Calculated properties

Calculations on YZnSi (space group I4$_{1}$md) with rVV10 yield a density of states within about 0.2 eV of the Fermi level of 0.431 states/eV per atom.

With optPBE-vdW, we obtain for infinite-layer SrCuO$_{2}$ ((001) in-plane biaxial strain of -0.8%) a density of states within about 0.2 eV of the Fermi level of 0.184 states/eV per atom, a mean Fermi velocity of 6.638 10⁵ m/s, an energy relative to the unstrained cell of 1.976 meV/atom and a mean in-plane stress, positive in tension of -2.708 GPa.

With DFT (r2SCAN), we obtain for AuInTe$_{4}$ (space group C2/m) a density of states within about 0.2 eV of the Fermi level of 0.362 states/eV per atom.

Calculations on Sc$_{2}$B (space group P$\bar{3}$m1) (lattice parameters set to Sc$_{2}$C values) with revTPSS yield a density of states within about 0.2 eV of the Fermi level of 1.350 states/eV per atom and a mean Fermi velocity of 2.321 10⁵ m/s.